DFT (r2SCAN) gives C$_{5}$ErNb$_{4}$ (space group C2/m) a logarithmic mean energy of the phonons that couple in r2SCAN of 24.3 meV, a London penetration depth without defects in r2SCAN of 58 nm, a coherence length without defects in r2SCAN of 24 nm, a spread of the superconducting gap over the Fermi surface in r2SCAN of 19 %, a product of λ and the phonons' mean square energy in r2SCAN of 1370 meV² and a depairing current density without defects of 124 MA/cm².
at 0 K, r2SCAN predicts that KNbSiO5 (space group Cm) has a largest clamped Pockels coefficient r of 15.31 pm/V, a clamped n³r in the best direction of 96.2 pm/V and a largest clamped n³r over the permittivity along the field of 9.01 pm/V.
Boltzmann equation in r2SCAN predicts that chalcopyrite GeP$_{2}$Zn (space group I-42d) (temperature: 300) has a mean lattice thermal conductivity in r2SCAN at 300 K of 41.5 W/(m K), a lattice thermal conductivity in its worst direction at 300 K by the Boltzmann equation in r2SCAN of 41.42 W/(m K), a ratio of the best direction's lattice thermal conductivity to the worst's at 300 K by the Boltzmann equation in r2SCAN of 1.00, a mean width of the phonons, as a share of their frequency, at 300 K by the Boltzmann equation in r2SCAN of 0.7 % and a share of the lattice thermal conductivity that is tunnelling between modes at 300 K by the Boltzmann equation in r2SCAN of 1 %. Experiment gives it a thermal conductivity of 0.35 W/(cm K) (chalcopyrite, single crystal).
hybrid DFT (HSE06) predicts that BeH$_{3}$Na (space group Immm) (remark: without LO-TO splitting) has a highest zone-center phonon of 1826 cm-1.
r2SCAN+rVV10 predicts that Hf2Sb3Te (space group Cm) has a magnetic moment of 0.0 μB/atom.
DFT (r2SCAN) gives Rh$_{3}$Ti (space group Pm-3m) a phonon-limited resistivity at 300 K along the best direction in r2SCAN of 12.02 μΩ cm, a ratio of the highest to the lowest resistivity by direction in r2SCAN of 1, a phonon-limited resistivity at 77 K by Ziman's formula in r2SCAN of 1.55 μΩ cm, a rise of the phonon-limited resistivity with temperature at 300 K in r2SCAN of 0.37 % per K, a Drude lifetime of the electrons at 300 K in r2SCAN of 10.6 fs and a plasma energy in r2SCAN of 6.19 eV.
hybrid DFT (HSE06) gives H$_{2}$LaNaO$_{3}$ (space group P-1) a volume of 12 Å³/atom.
HSE06 with spin-orbit coupling gives BiLaPo (space group P4/nmm) a band gap by HSE06 with spin-orbit coupling of 0.00 eV and a topological band gap by HSE06 of 0.00 eV.